Calculated properties

r2SCAN+rVV10 predicts that Ta3SiBi2 (space group P1) has a density of 11.84 g/cm³, an energy above competing phases of 94 meV/atom, a cohesive energy of 6.05 eV/atom and a states at Fermi level of 0.47 per eV per atom.
In experiments on NaNiO2 (C2/m), the density is 4.72 g/cm³ (monoclinic low-temperature form). r2SCAN+U gives O'3-NaNiO2 (space group C2/m) a density of 4.80 g/cm³ and an energy above competing phases of -28 meV/atom.
Measurements on B6O (R-3m) find a density of 2.64 g/cm³ (B4C type, powder). PBEsol predicts that α-boron suboxide has a density of 2.64 g/cm³ and an energy above competing phases of -41 meV/atom.
r2SCAN predicts that Mn2CoZn (space group Pm-3m) has a density of 7.46 g/cm³, an energy above competing phases of 13 meV/atom, a cohesive energy of 3.34 eV/atom and a states at Fermi level of 0.41 per eV per atom.
r2SCAN+rVV10 predicts that Ti<sub>2</sub>SiS<sub>5</sub> (space group P1, #1) has a density of 2.89 g/cm³, an energy above competing phases of 38 meV/atom, a cohesive energy of 5.04 eV/atom and a states at Fermi level of 0.36 per eV per atom.
r2SCAN gives Sc<sub>4</sub>B<sub>3</sub>Bi (space group C2/m, #12) a density of 5.17 g/cm³, an energy above competing phases of 105 meV/atom, a cohesive energy of 5.27 eV/atom and a states at Fermi level of 0.38 per eV per atom.
r2SCAN+U predicts that CuCoF<sub>3</sub> (space group P2<sub>1</sub>/c, #14) has a density of 5.16 g/cm³, an energy above competing phases of 39 meV/atom and a states at Fermi level of 0.04 per eV per atom.
r2SCAN gives TiCrMnC (space group P4/nmm) a density of 5.76 g/cm³, a cohesive energy of 5.22 eV/atom and a states at Fermi level of 0.523 per eV per atom.
r2SCAN predicts that Ba<sub>3</sub>Nb<sub>2</sub>O<sub>8</sub> (space group C2/c, #15) has a density of 5.32 g/cm³, an energy above competing phases of 22 meV/atom and a cohesive energy of 6.35 eV/atom.
r2SCAN predicts that Sr<sub>2</sub>CuNiCoFeN<sub>4</sub> (space group P4mm, #99) has a density of 5.61 g/cm³, an energy above competing phases of 52 meV/atom, a cohesive energy of 4.46 eV/atom and a states at Fermi level of 0.31 per eV per atom.
r2SCAN gives ZnAl3O5 (space group C2/m) a density of 4.13 g/cm³, an energy above competing phases of 216 meV/atom and a cohesive energy of 5.69 eV/atom.
r2SCAN predicts that Rh<sub>2</sub>PdSi<sub>3</sub> (space group P2<sub>1</sub>/c, #14) has a density of 7.78 g/cm³, an energy above competing phases of -10 meV/atom, a cohesive energy of 5.60 eV/atom and a states at Fermi level of 0.12 per eV per atom.
PBEsol predicts that La<sub>2</sub>PdGe<sub>2</sub> (space group I4<sub>1</sub>/amd, #141) has a density of 7.36 g/cm³ and a states at Fermi level of 0.55 per eV per atom.
r2SCAN+rVV10 predicts that CuScSnS<sub>3</sub> (space group Cmc2<sub>1</sub>, #36) has a density of 4.50 g/cm³, an energy above competing phases of 29 meV/atom and a cohesive energy of 4.66 eV/atom.
r2SCAN+U predicts that CaNiIn<sub>2</sub>O<sub>5</sub> (space group P2/m, #10) has a density of 6.28 g/cm³ and an energy above competing phases of 41 meV/atom.
r2SCAN+rVV10 gives PNSe (space group Cmc2<sub>1</sub>, #36) (non-spin-polarized) a density of 3.73 g/cm³ and a cohesive energy of 3.87 eV/atom.